DFT results

Formula  Case  Functional  HSE06 conduction band offset relative to cubic SiC [eV]  HSE06 VBO for holes coming from cubic SiC [eV]  min(CBO, VBO) vs. cubic SiC (HSE06, most stable face) [eV]
beta-lead orthovanadate  (100) face  band alignment (HSE06, as a correction to r²SCAN)  2.36  -0.32  -0.32